Simulation summary

(110) rock-salt potassium fluoride surface, film thickness 5.6 Å / PBEsol / nearest-neighbor distance averaged over all atoms 2.589 Å / film thickness (nucleus to nucleus) 3.593 Å / minimum distance between any two atoms 2.582 Å
hafnium(IV) sulfide, two-dimensional (2D) nanosheet / PBE / ionization potential (IP) 6.3 eV
Ti2GaSi (Pmc2_1) / SevenNet-l3i5 (machine-learned potential) (remark: without LO-TO splitting) / highest Γ-point phonon frequency 385 cm-1
CdIn3 (P6_3/mmc) / PET-OMat-S (machine-learned potential) / V/N 27 A^3/atom
Co3Ni2Si10 (R-3m) / r2SCAN / average DOS within approximately ±0.4 eV of the Fermi level 0.211 states/eV per atom
arsenic (Cmce) / PBEsol+D3(BJ) / average DOS within approximately ±0.2 eV of the Fermi level 0.092 states/eV per atom
NbMoPt4Si6 (Pm), Zn_Pt center (site 3 of 4), on 1 of 8 sublattice sites / PBE / average DOS within approximately ±0.4 eV of the Fermi level 0.216 states/eV per atom
Mo2N (R-3m), (11-20) surface, 4.3 Å film / PBEsol / surface energy γ 3.0 J/m2